formula; system; method; remark; log10 kf(200 °C) in s⁻¹; log10 kf(300 °C) in s⁻¹; log10 kf(400 °C) in s⁻¹; log10 kb (s⁻¹ per site, unit coverages) at 300 °C; log10 of the reaction probability per gas-surface collision at 300 °C
surface reaction Ru(TMM)(CO)3(ads) → Ru(CO)3(ads) + TMM(ads) on Ru(0001); tmm: trimethylenemethane; harmonic transition-state theory on optB88-vdW//rev-vdW-DF2; "the same calculation in rev-vdW-DF2 missed its lab check on barriers; DFT didn't follow the whole path"; 7.6; 8.4; 9.0; -1.2; 0.0